Computed values

| Formula | Space group | Case | Method | Result |
|---|---|---|---|---|
| Y4AsTe3 | Cmmm | - | r2SCAN+D3(BJ)-ATM+SOC | D(E) averaged from about 0.4 eV below to about 0.4 eV above EF 0.434 states/eV per atom |
| BiTeSe4 | P2/m | isolated sheet, 1L | LDA | heat of formation 0.05 eV/atom |